Computed values

DFT-r2SCAN gives ZnMgSi2As4 (I-4) a mean force-constant self-term for Mg of 109 N/m, a mean force-constant self-term for Zn of 91 N/m, a mean force-constant self-term for Si of 207 N/m and a mean force-constant self-term for As of 172 N/m.